First-principles data

Crystal	Symmetry	System	Functional	Result
PdCd$_{2}$F$_{6}$	Cmce	hydrogen interstitial defect ($\mathrm{H_{i}}$)	the study of a defect (r²SCAN+rVV10, against HSE06's band edges)	formation energy of the defect with the Fermi level at mid-gap, under growth conditions that favour it 2.06 eV
HfScNaO$_{4}$	Pmc2$_{1}$	-	r²SCAN	V/N 12.1 A^3/atom